{"formula": "the gas-phase dissociative ionization e⁻ + FeOF → FeO + F⁺ + 2 e⁻", "xc": "PBE0-D3(BJ)//ωB97X-D3(BJ)", "remark": "not checked against measurements; a ground state's spin is unsure", "thermodynamic energy threshold E_thr at 0 K [eV]": 22.33}
{"formula": "gas-phase dissociative electron attachment e⁻ + ZrCpH → ZrH + Cp⁻", "xc": "r2SCAN-D4//ωB97X-D3(BJ)", "remark": "not checked against measurements; a ground state's spin is unsure", "thermodynamic energy threshold E_thr at 0 K [eV]": 2.77}